{"formula": "GaCoRuZr", "sg": "F-43m, #216", "xc": "WC", "enthalpy of formation [eV per atom]": -0.54}
{"formula": "MgAsO3", "sg": "R-3, #148", "xc": "SevenNet-0 (machine-learned potential)", "enthalpy of formation [eV per atom]": -1.66}
{"formula": "Na2La2SeS3", "sg": "Cm", "xc": "PBEsol", "enthalpy of formation [eV per atom]": -1.83}
{"formula": "Sn2NiBa", "sg": "R-3m, #166", "xc": "GAM", "enthalpy of formation [eV per atom]": -0.25}
{"formula": "Y3CuN", "sg": "Pm-3m, #221", "xc": "r2SCAN", "enthalpy of formation [eV per atom]": -0.74}
{"formula": "SiSe2F5", "sg": "C2/m, #12", "xc": "rVV10", "enthalpy of formation [eV per atom]": -2.22}
{"formula": "Sn3Co6TiZr2", "sg": "Immm, #71", "xc": "rVV10", "remark": "doubtful: it includes the strain energy of another functional's geometry", "enthalpy of formation [eV per atom]": -0.35}
{"formula": "HgZnCu4Cd2Ba2", "sg": "C222, #21", "xc": "LDA", "remark": "doubtful: it includes the strain energy of another functional's geometry", "enthalpy of formation [eV per atom]": -0.08}
{"formula": "AgSr2NaCl6", "sg": "R3, #146", "xc": "PET-OMAD-S (machine-learned potential)", "enthalpy of formation [eV per atom]": -1.94}
{"formula": "SrCuN", "sg": "P42/mmc", "xc": "MACE-MPA-0 (machine-learned potential)", "enthalpy of formation [eV per atom]": -0.47}
{"formula": "L12 PbPt3", "xc": "PBEsol", "enthalpy of formation [eV per atom]": -0.08}
{"formula": "Al3PdMg3Ge2", "sg": "P-62m, #189", "xc": "PET-MAD-S 1.6 (machine-learned potential)", "enthalpy of formation [eV per atom]": -0.37}